Computed values

DyAgTe$_2$ [P$\bar{4}$2$_1$m, no. 113] was studied in r2SCAN meta-GGA (remark: signs depend on the cell's orientation), where its second-order nonlinear coefficient d$_{14}$ equals -3.14 pm/V.